Calculated properties

DLPNO-CCSD(T)/CBS//B3LYP-D4 plus ωB97M-V/SMD solvation predicts that silicon–carbon bond rupture by F⁻ together with NH4⁺ in water for the Si(OH)F2–CH3 cluster representing a low-k organosilicate (associative mechanism, 3 additional explicit waters, preformed etchant complex at 1 mol/L) (remark: this method missed its lab check) has a free energy of activation ΔG_act (25 °C, max. rise from reactants or any prior minimum) of 160.5 kJ mol⁻¹ and a base-10 logarithm of the per-bond Eyring rate in s⁻¹ at 25 °C and a pre-associated etchant concentration of 1 mol L⁻¹ of -15.3.

HSE gives a complex of indium on the hafnium site and fluorine on the oxygen site in monoclinic hafnia (No. 14) (charge -1, spin 1/2, on the O site with 3 Hf at a mean 2.08 Å, about C1 symmetry, nucleus: O with 3 Hf at 2.10 to 2.16 Å and 1 In at 2.33 Å, 2.33 Å from the atom with the most spin) (remark: this charge is never the stable one) an isotropic hyperfine interaction with the oxygen-17 nucleus of -118 MHz, an axial component of the ¹⁷O hyperfine tensor, (A∥ − A_iso)/2 of -6.40 MHz, a nuclear quadrupole coupling constant of ¹⁷O of -0.54 MHz, a nuclear quadrupole coupling asymmetry η of 0.24, a N↑ − N↓ in the atom's Voronoi cell of 0.075 electrons and an atomic s spin population ρ_s (PAW sphere) of 0.013 electrons.

r2SCAN-D4//ωB97X-D3(BJ) predicts that the reactant complex of the gas-phase protolysis Ir(hfac)(CO)2 + HCOOH → Ir(HCOO)(CO)2 + Hhfac (singlet; Hhfac: hexafluoroacetylacetone (enol), hfac: hexafluoroacetylacetonate) (remark: not checked against measurements) has an enthalpy relative to the separated reactants at 298 K of 0.4 kJ mol⁻¹.

DD-r2SCAN predicts that a complex of interstitial hydrogen and gallium on the aluminum site in α-aluminum oxide (No. 167) (spin magnetic moments of 1 and 0 μB in charge states -2 and -3, respectively, metastable in charge state -3) (remark: the pair isn't bound at some charges) has a ΔQ (-2/-3) of 1.68 amu^½ Å and a maximum atomic displacement between charge states -2 and -3 of 0.13 Å.